Computed values

1. gaseous SbCl2, name: antimony dichloride: PBE0-D3(BJ)//ωB97X-D3(BJ) (remark: not checked against measurements) vertical ionization energy 8.41 eV, adiabatic ionization energy 8.33 eV, vertical electron affinity 1.58 eV
2. gaseous GeHF, name: fluorogermylene: r2SCAN-D4//ωB97X-D3(BJ) (remark: this method's mean absolute error is over its lab check's limit) vertical ionization energy 9.80 eV
3. gaseous GaH2Cl, name: chlorodihydridogallium: ωB97M-V//ωB97X-D3(BJ) vertical ionization energy 11.00 eV
4. gaseous Ga(O)Me, name: methyloxogallium: B2GP-PLYP-D3(BJ)//ωB97X-D3(BJ) (remark: not checked against measurements) vertical ionization energy 9.67 eV, adiabatic ionization energy 9.38 eV, adiabatic electron affinity 0.47 eV, anion vertical detachment energy 1.31 eV
5. gaseous TaH2Cl, name: chlorodihydridotantalum: ωB97M-V//ωB97X-D3(BJ) (remark: not checked against measurements) vertical ionization energy 8.07 eV, adiabatic ionization energy 7.76 eV, vertical electron affinity 0.86 eV
6. gaseous Rh(NO), name: nitrosylrhodium: PBE0-D3(BJ)//ωB97X-D3(BJ) (remark: not checked against measurements; the double hybrid and the other functionals disagree) vertical ionization energy 8.07 eV
7. gaseous InMe3(PH3), name: trimethyl(phosphine)indium: r2SCAN-D4//ωB97X-D3(BJ) (remark: not checked against measurements) vertical ionization energy 8.16 eV, adiabatic ionization energy 7.32 eV, adiabatic electron affinity (the anion is in loosely held pieces) 0.14 eV, anion vertical detachment energy (the anion is in loosely held pieces) 1.09 eV
8. gaseous Mo(NtBu)(OH), name: (tert-butylimido)(hydroxo)molybdenum: r2SCAN-D4//ωB97X-D3(BJ) (remark: not checked against measurements) vertical ionization energy 7.58 eV, adiabatic ionization energy 6.92 eV, vertical electron affinity 0.48 eV, adiabatic electron affinity 0.56 eV, anion vertical detachment energy 0.54 eV
9. gaseous GaOI, name: iodooxogallium: CCSD(T)//ωB97X-D3(BJ) (remark: not checked against measurements) vertical ionization energy 10.01 eV, adiabatic ionization energy 9.79 eV, adiabatic electron affinity 1.84 eV
10. gaseous GeH2F, name: fluorogermyl radical: r2SCAN-D4//ωB97X-D3(BJ) (remark: not checked against measurements) vertical ionization energy 9.41 eV, adiabatic ionization energy 8.39 eV, vertical electron affinity 1.26 eV, adiabatic electron affinity 1.96 eV, anion vertical detachment energy 2.45 eV
11. gaseous WO2H(OiPr), name: hydrido(isopropoxo)dioxotungsten: ωB97M-V//ωB97X-D3(BJ) (remark: not checked against measurements) vertical ionization energy 11.02 eV, adiabatic ionization energy 10.47 eV, vertical electron affinity 0.49 eV, adiabatic electron affinity 1.25 eV, anion vertical detachment energy 2.27 eV
12. gaseous HNCO, name: isocyanic acid: CCSD(T)//ωB97X-D3(BJ) vertical ionization energy 11.73 eV, adiabatic ionization energy 11.55 eV
13. gaseous MnOF2, name: difluorooxomanganese: PBE0-D3(BJ)//ωB97X-D3(BJ) (remark: not checked against measurements) vertical ionization energy 11.63 eV, adiabatic ionization energy 11.42 eV, adiabatic electron affinity 2.92 eV, anion vertical detachment energy 3.73 eV
14. gaseous BeBr2, name: beryllium dibromide: CCSD(T)//ωB97X-D3(BJ) (remark: not checked against measurements) vertical ionization energy 11.24 eV, adiabatic ionization energy 11.15 eV, adiabatic electron affinity 0.44 eV, anion vertical detachment energy 1.52 eV
15. gaseous SiS2, name: silicon disulfide: B2GP-PLYP-D3(BJ)//ωB97X-D3(BJ) vertical ionization energy 10.32 eV, adiabatic ionization energy 10.23 eV
16. gaseous GaCl, name: gallium monochloride: CCSD(T)//ωB97X-D3(BJ) vertical ionization energy 10.03 eV
17. gaseous Si(OH)2(OEt)2, name: diethoxydihydroxysilane: PBE0-D3(BJ)//ωB97X-D3(BJ) (remark: not checked against measurements) vertical ionization energy 9.93 eV, adiabatic ionization energy 9.27 eV
18. gaseous GeH2MeCl, name: chloro(methyl)germane: PBE0-D3(BJ)//ωB97X-D3(BJ) (remark: not checked against measurements) vertical ionization energy 10.61 eV, adiabatic ionization energy 10.09 eV
19. gaseous As(SiMe3)Cl2, name: dichloro(trimethylsilyl)arsine: CCSD(T)//ωB97X-D3(BJ) (remark: not checked against measurements) vertical ionization energy 8.83 eV, adiabatic ionization energy 8.32 eV, adiabatic electron affinity 1.63 eV, anion vertical detachment energy 3.54 eV
20. gaseous Si(NHtBu)2, name: bis(tert-butylamido)silicon: r2SCAN-D4//ωB97X-D3(BJ) (remark: not checked against measurements) vertical ionization energy 7.70 eV, adiabatic ionization energy 7.09 eV
21. gaseous Si(nPr)(OMe)2, name: dimethoxo(propyl)silicon: PBE0-D3(BJ)//ωB97X-D3(BJ) (remark: not checked against measurements) vertical ionization energy 7.14 eV, adiabatic ionization energy 5.82 eV, vertical electron affinity 0.29 eV, adiabatic electron affinity 1.07 eV, anion vertical detachment energy 1.79 eV
22. gaseous SiMe3(OMe), name: methoxytrimethylsilane: B2GP-PLYP-D3(BJ)//ωB97X-D3(BJ) (remark: not checked against measurements) vertical ionization energy 9.97 eV, adiabatic ionization energy 9.17 eV
23. gaseous W(OH)4, name: tetrahydroxotungsten: PBE0-D3(BJ)//ωB97X-D3(BJ) (remark: not checked against measurements) vertical ionization energy 7.16 eV, adiabatic ionization energy 6.46 eV, adiabatic electron affinity 0.64 eV, anion vertical detachment energy 1.45 eV
24. gaseous Se(NMe2)2, name: bis(dimethylamido)selenium: r2SCAN-D4//ωB97X-D3(BJ) (remark: not checked against measurements) vertical ionization energy 7.56 eV, adiabatic ionization energy 6.99 eV